Calculated properties

According to r2SCAN+rVV10, the reaction MoCl5 → MoCl4* + Cl* on amorphous Al2O3 with 7.2 F per nm² (1.11 nm² cell) (remark: one patch of a glass that a learned potential made; the saddle may be that of another motion; the slab has a lower form) has a net Bader charge of the reacting Al atom at the TS of 2.58 e, a net Bader charge of the reacting F atom at the TS of -0.81 e, a net Bader charge of the reacting Mo atom at the TS of 2.16 e and a net Bader charge of the reacting Cl atom at the TS of -0.83 e.